Calculated properties

crystal & case & functional & remark & result \\
\hline
amorphous InGaZnO4 (cooled at 270 K/ps) & O atom (bonded to 3 In and 1 Ga; 3.28 Å from the defect) at interstitial H (charge +1; as a hydroxyl; nearest metals Ga at 2.3 Å, Ga at 2.5 Å, In at 3.2 Å, Ga at 3.4 Å and In at 3.5 Å) & LAK on r2SCAN geometries & such values missed their lab check; a learned potential made the glass; includes a lasting rearrangement of the glass & ¹⁷O QCC (C_Q) 2.36 MHz \\
amorphous In-Ga-Zn oxide (In:Ga:Zn = 1:2:1) & O atom (bonded to 3 Ga; 3.34 Å from the defect) at an O vacancy (charge 0; the missing O was bonded to 1 In, 2 Ga and 1 Zn; nearest metals Ga at 1.6 Å, In at 1.7 Å, Ga at 2.5 Å, Zn at 2.6 Å and In at 3.8 Å) & LAK on r2SCAN geometries & such values missed their lab check; a learned potential made the glass & ¹⁷O QCC (C_Q) 4.99 MHz \\
amorphous InGaO_x (In/Ga = 1/5) & O atom (bonded to 1 In and 2 Ga; 3.40 Å from the defect) at an O vacancy (charge +2; the missing O was bonded to 3 Ga; nearest metals Ga at 2.1 Å, Ga at 2.6 Å, Ga at 2.7 Å, Ga at 3.1 Å and Ga at 3.4 Å) & r2SCAN meta-GGA & such values missed their lab check; a learned potential made the glass; includes a lasting rearrangement of the glass & ¹⁷O QCC (C_Q) 6.02 MHz; electric-field-gradient (EFG) asymmetry η 0.59 \\
a-In–Ga–Zn–O with cation ratio In:Ga:Zn = 1:3:2 & O atom (bonded to 1 In, 1 Ga and 2 Zn; 3.06 Å from the defect) at interstitial H (charge -1; as H on metal; nearest metals Zn at 1.6 Å, Ga at 1.8 Å, Zn at 2.8 Å, Zn at 2.9 Å and Ga at 2.9 Å) & HSE06 on r2SCAN geometries & such values missed their lab check; a learned potential made the glass; usually not the lowest form at this charge & ¹⁷O QCC (C_Q) -1.52 MHz \\
a-In–Ga–Zn–O with cation ratio In:Ga:Zn = 3:1:1 & O atom (bonded to 3 In and 1 Ga at 1.90 to 2.36 Å), no defects, quench #4 & HSE06 on r2SCAN geometries & such values missed their lab check; a learned potential made the glass & ¹⁷O QCC (C_Q) -2.10 MHz \\
a-In–Ga–Zn–O with cation ratio In:Ga:Zn = 2:1:1 & O atom (bonded to 3 In and 1 Ga; 2.68 Å from the defect) at an O vacancy holding one H (charge +1; as H on metal; the missing O was bonded to 1 In and 2 Ga; nearest metals Ga at 1.8 Å, In at 2.0 Å, Ga at 2.7 Å, Zn at 3.2 Å and In at 3.3 Å) & HSE06 on r2SCAN geometries & such values missed their lab check; a learned potential made the glass; the sign means little, as η is near 1 & ¹⁷O QCC (C_Q) -3.45 MHz \\
a-In–Ga–Zn–O with cation ratio In:Ga:Zn = 10:1:1 & O atom (bonded to 3 In and 1 Zn; 3.51 Å from the defect) at interstitial H (charge -1; as H on metal; nearest metals In at 1.7 Å, In at 2.2 Å, Zn at 2.3 Å, Zn at 3.4 Å and In at 3.5 Å) & HSE06 on r2SCAN geometries & such values missed their lab check; a learned potential made the glass; usually not the lowest form at this charge; includes a lasting rearrangement of the glass & ¹⁷O QCC (C_Q) 2.91 MHz \\
a-In–Ga–Zn–O with cation ratio In:Ga:Zn = 4:2:3 & O atom (bonded to 4 In; 3.04 Å from the defect) at an O vacancy holding one H (charge -1; as H on metal; the missing O was bonded to 1 In, 1 Ga and 1 Zn; nearest metals Ga at 1.4 Å, In at 1.8 Å, Zn at 2.2 Å, In at 3.2 Å and Zn at 3.3 Å) & LAK on r2SCAN geometries & such values missed their lab check; a learned potential made the glass; it may ionize in a larger cell; metals trap two of the electrons, and in HSE06 such forms are almost never as stable as charge +1 & ¹⁷O QCC (C_Q) -2.59 MHz \\